With harmonic transition-state theory on r2SCAN+rVV10//rev-vdW-DF2, we obtain for the surface reaction NH₃_ads → NH₂_ads + H_ads on Ir(111) with 7.8 × 10¹⁴ cm⁻² of preadsorbed F (A = 1.03 nm²) (remark: the same calculation in rev-vdW-DF2 missed its lab check on clean surfaces' barriers; any barrier to entering the layer is left out) a log10 of the reaction probability per collision from the gas (300 °C, if the layer doesn't block it) of 0.0.